r²SCAN predicts that a (100)-oriented In2ScYN4 surface in I-4m2 (4.7 Å thick layer) has an avg. NN distance r_NN of 2.246 Å, a slab thickness between the outermost nuclei of 2.658 Å and a minimum nearest-neighbour distance of 2.152 Å.